When a crystalline Ti3Zn electrode on ZrO2, with 2 O/nm² at the interface is calculated with r2SCAN (remark: a learned potential made the glass; this method failed its lab check), the effective gate work function φm,eff is 3.601 eV.

When a PbTa electrode on Al2O3 is calculated with r2SCAN (remark: a learned potential made the glass; this method failed a lab check: effective work function on HfO₂), the effective gate work function φm,eff is 4.323 eV.

We ran r2SCAN on a crystalline HfVN2 electrode on Al2O3, with 2 O/nm² at the interface (remark: a learned potential made the glass; this method failed its lab check) and found that its effective gate work function φm,eff is 3.477 eV.

We ran r2SCAN on an AgRe electrode on HfO2 (remark: a learned potential made the glass; this method failed a lab check: effective work function on HfO₂) and found that its effective gate work function φm,eff is 3.893 eV.

When a crystalline Rh electrode on HfO2 is calculated with r2SCAN (remark: a learned potential made the glass; this method failed its lab check), the effective gate work function φm,eff is 4.866 eV.

We ran r2SCAN on a largely disordered BeHf electrode on ZrO2, with 4.5 O/nm² at the interface (remark: a learned potential made the glass; this method failed its lab check) and found that its effective gate work function φm,eff is 3.501 eV.

We ran r2SCAN on an OsZr electrode on HfSiO4 (remark: a learned potential made the glass; this method failed a lab check: effective work function on HfO₂) and found that its effective gate work function φm,eff is 3.887 eV.

We ran r2SCAN on a crystalline WZrN2 electrode on ZrO2 (remark: a learned potential made the glass; this method failed its lab check) and found that its effective gate work function φm,eff is 4.016 eV.

When crystalline Hf3TaN4 on amorphous HfO2 is calculated with r2SCAN (remark: a learned potential made the glass; this method failed its lab check), the effective gate work function φm,eff is 4.354 eV.

When a crystalline AlCu electrode on HfO2 is calculated with r2SCAN (remark: a learned potential made the glass; this method failed its lab check), the effective gate work function φm,eff is 3.651 eV.

We ran r2SCAN on a LaZr electrode on HfO2 (remark: a learned potential made the glass; this method failed a lab check: effective work function on HfO₂) and found that its effective gate work function φm,eff is 3.263 eV.

When a Pt3Ir electrode on Al2O3 is calculated with r2SCAN (remark: a learned potential made the glass; this method failed a lab check: effective work function on HfO₂), the effective gate work function φm,eff is 5.335 eV.

We ran r2SCAN on a crystalline Ti electrode on ZrO2, with 7 O/nm² at the interface (remark: a learned potential made the glass; this method failed its lab check) and found that its effective gate work function φm,eff is 3.650 eV.

When a Ba3Rh electrode on Al2O3 is calculated with r2SCAN (remark: a learned potential made the glass; this method failed a lab check: effective work function on HfO₂), the effective gate work function φm,eff is 3.216 eV.

When a largely disordered Ba electrode on ZrO2, with 4.5 O/nm² at the interface is calculated with r2SCAN (remark: a learned potential made the glass; this method failed its lab check), the effective gate work function φm,eff is 3.529 eV.

We ran r2SCAN on a crystalline HfVN2 electrode on HfO2, with 2 O/nm² at the interface (remark: a learned potential made the glass; this method failed its lab check) and found that its effective gate work function φm,eff is 3.904 eV.

When largely disordered Zn3Hf on amorphous HfO2 with 4.5 O/nm² between them is calculated with r2SCAN (remark: a learned potential made the glass; this method failed its lab check), the effective gate work function φm,eff is 3.917 eV.

We ran r2SCAN on a crystalline VN electrode on ZrO2 (remark: a learned potential made the glass; this method failed its lab check) and found that its effective gate work function φm,eff is 3.833 eV.

We ran r2SCAN on a crystalline Mo3VN4 electrode on ZrO2, with 2 O/nm² at the interface (remark: a learned potential made the glass; this method failed its lab check) and found that its effective gate work function φm,eff is 4.443 eV.

When an In3Zn electrode on Al2O3 is calculated with r2SCAN (remark: a learned potential made the glass; this method failed a lab check: effective work function on HfO₂), the effective gate work function φm,eff is 3.972 eV.

When a largely disordered CuNb electrode on Al2O3, with 7 O/nm² at the interface is calculated with r2SCAN (remark: a learned potential made the glass; this method failed its lab check), the effective gate work function φm,eff is 4.704 eV.

When a largely disordered LuZn electrode on Al2O3, with 2 O/nm² at the interface is calculated with r2SCAN (remark: a learned potential made the glass; this method failed its lab check), the effective gate work function φm,eff is 3.606 eV.

When crystalline PtTa on amorphous HfO2 is calculated with r2SCAN (remark: a learned potential made the glass; this method failed its lab check), the effective gate work function φm,eff is 4.242 eV.

When a largely disordered BeNb electrode on HfO2, with 4.5 O/nm² at the interface is calculated with r2SCAN (remark: a learned potential made the glass; this method failed its lab check), the effective gate work function φm,eff is 3.834 eV.

When crystalline Cr on amorphous ZrO2 with 7 O/nm² between them is calculated with r2SCAN (remark: a learned potential made the glass; this method failed its lab check), the effective gate work function φm,eff is 4.317 eV.

When a crystalline Nb electrode on HfO2, with 2 O/nm² at the interface is calculated with r2SCAN (remark: a learned potential made the glass; this method failed its lab check), the effective gate work function φm,eff is 3.760 eV.

When a CoRu electrode on HfO2 is calculated with r2SCAN (remark: a learned potential made the glass; this method failed a lab check: effective work function on HfO₂), the effective gate work function φm,eff is 4.400 eV.

When a largely disordered AuTi electrode on ZrO2, with 2 O/nm² at the interface is calculated with r2SCAN (remark: a learned potential made the glass; this method failed its lab check), the effective gate work function φm,eff is 3.793 eV.

When a largely disordered La electrode on HfSiO4, with 2 O/nm² at the interface is calculated with r2SCAN (remark: a learned potential made the glass; this method failed its lab check), the effective gate work function φm,eff is 3.447 eV.

We ran r2SCAN on a PdRu electrode on HfSiO4 (remark: a learned potential made the glass; this method failed a lab check: effective work function on HfO₂) and found that its effective gate work function φm,eff is 4.824 eV.

When an Au3Ni electrode on HfO2 is calculated with r2SCAN (remark: a learned potential made the glass; this method failed a lab check: effective work function on HfO₂), the effective gate work function φm,eff is 4.678 eV.

We ran r2SCAN on a crystalline IrV electrode on ZrO2, with 7 O/nm² at the interface (remark: a learned potential made the glass; this method failed its lab check) and found that its effective gate work function φm,eff is 4.946 eV.